DFT results

| Crystal | Space group | Case | lab value | Functional | Remark | Debye temperature derived from elastic moduli [K] |
|---|---|---|---|---|---|---|
| C4SiGe5 | Cm | - | - | GFN1-xTB (tight binding) | - | 470.5 |
| TiSe (titanium(II) selenide) | P-6m2 | - | - | PBEsol | - | 487.0 |
| Pd2PtSn | P4/mmm | - | - | PBEsol | - | 302.6 |
| BaMg5P4 | P-3m1 | - | - | SG4 | - | 398.9 |
| BaYPd2Al4 | Amm2 | - | - | HSE06 | - | 286.5 |
| AlGa3SbAs3 | Pm | - | - | PET-OMat-S (machine-learned potential) | - | 303.7 |
| CaLiP | P63/mmc | - | - | PBEsol | - | 541.6 |
| Zr4Nb4Sn3Ge | Amm2 | - | - | PET-OMat-S (machine-learned potential) | - | 294.1 |
| Na2PbGeTe4 | I-42m | - | - | PET-MAD-S 1.6 (machine-learned potential) | - | 95.62 |
| NbRh2Pd | P4/mmm | - | - | PBEsol | - | 460.7 |
| Li2AuInCl6 | R3 | - | - | PBEsol | - | 163.1 |
| RhInO4 | P21/c | - | - | PBEsol | - | 480.6 |
| Li2CdSnS4 | I-42m | - | - | PBEsol | - | 253.6 |
| orthorhombic plumbous chloride | - | at 4 gigapascals | PbCl2 (orthorhombic, Pnma) at ambient pressure: Debye temperature 148.7 K (298 K, from elastic constants, from Hill average velocities, Brillouin scattering elastic constants) | PBEsol | - | 186.0 |
| LuBiO4 | C2/c | - | - | PBEsol | - | 346.8 |
| Sc2HfGa | P4/mmm | - | - | PBEsol | - | 333.6 |
| LiAgIn2S4 | I-4 | - | - | PBEsol | - | 228.5 |
| KGaH2 | Cmcm | - | - | PBEsol | - | 277.6 |
| RbK3O2 | P-4m2 | - | - | PBEsol | - | 240.6 |
| InAlS3 | R3c | - | - | PBEsol | - | 384.6 |
| RbMgH2F | P4/mmm | - | - | WC | - | 459.8 |
| Sn2CGe | P3m1 | - | - | PBEsol | - | 278.6 |
| GaAs | P63/mmc | - | GaAs (F-43m): Debye temperature 344 K (0 K) | PET-OMAD-S (machine-learned potential) | - | 170.8 |
| CsLiSe | P4/nmm | - | - | rev-vdW-DF2 | - | 190.7 |
| VRu2Si | P4/mmm | - | - | LDA | - | 543.9 |
| ScNb2B4 | Immm | - | - | PBEsol | - | 884.9 |
| CdHgZn6Te8 | P3m1 | - | - | PBEsol | - | 197.0 |
| V2Cu5Pd | C222 | - | - | MACE-MPA-0 (machine-learned potential) | not the ground state | 361.3 |
| CsNa2Sc3Se6 | Cm | - | - | PBEsol | - | 246.3 |
| AgCu | P4/mmm | - | - | PBEsol | - | 287.9 |
| MgScSi2 | P4/mmm | - | - | HSE06 | - | 450.0 |
| Ge3C5 | P1 | - | - | r²SCAN | - | 610.5 |